Calculations on Zr3NiSi3 [#12] with r2SCAN yield a formation enthalpy of -0.98 eV per atom. Calculations on Ba2AlBiO6 [Fm-3m] with BLYP+D3(BJ) yield a formation enthalpy of -2.54 eV per atom. With PET-OMAD-S (machine-learned potential), we obtain for Au3Ag6In2 [C2/m] a formation enthalpy of -0.09 eV per atom. With r2SCAN, we obtain for SrCaNi3 [#156] a formation enthalpy of -0.07 eV per atom. Calculations on Cd4ZnSe4S [#1] with PET-OMat-S (machine-learned potential) yield a formation enthalpy of -0.64 eV per atom. With MACE-MPA-0 (machine-learned potential), we obtain for TiCo5 [#65] a formation enthalpy of -0.14 eV per atom. With optPBE-vdW, we obtain for Ti3Pd3GeSi2 [Imm2] (remark: doubtful: it includes the strain energy of another functional's geometry) a formation enthalpy of -0.60 eV per atom. Calculations on SrCaCu2P2 [#164] with PET-MAD-S 1.6 (machine-learned potential) yield a formation enthalpy of -0.98 eV per atom. With BEEF-vdW, we obtain for Ca5Ga2N4 [#64] (remark: doubtful: it includes the strain energy of another functional's geometry) a formation enthalpy of -0.77 eV per atom. With MACE-MPA-0 (machine-learned potential), we obtain for Ba2Sr6Ca [#12] a formation enthalpy of 0.01 eV per atom. With r2SCAN, we obtain for HfMoS2TeSe [#44] a formation enthalpy of -0.98 eV per atom. With r2SCAN, we obtain for Sr3Ca3V4O14 [#65] a formation enthalpy of -3.02 eV per atom.